Computed values

formula & case & functional & remark & net s spin on the atom (in its PAW sphere) [electrons] & net p spin on the atom (in its PAW sphere) [electrons] & net d spin on the atom (in its PAW sphere) [electrons] \\
\hline
amorphous-phase InGaZnO4 & In atom (neighbours O at 2.11, 2.12, 2.13 and 2.27 Å; nearest metal Zn at 3.04 Å; 2.05 Å from the defect) with the most spin in its sphere at an O vacancy (charge +1; the missing O was bonded to 1 In and 3 Zn; nearest metals Zn at 2.0 Å, In at 2.1 Å, Zn at 2.2 Å, Zn at 2.5 Å and Zn at 3.4 Å) & r2SCAN meta-GGA & a learned potential made the glass; it may ionize in a larger cell; this form is never the stable one in HSE06 & 0.089 & 0.050 & 0.007 \\